First-principles data

According to HSE06 ΔSCF on r2SCAN geometries, the V$_{\mathrm{Cd}}$-F$_{\mathrm{Te}}$ complex in zinc-blende CdTe (charge -1, atom: Cd with 1 F at 2.21 Å and 3 Te at 2.82 to 2.88 Å, 2.2 Å from the defect) (remark: such values missed their lab check, which had only other elements) has a Cd 3d core-electron binding energy shift (ΔCEBE) relative to the pristine lattice of -0.14 eV.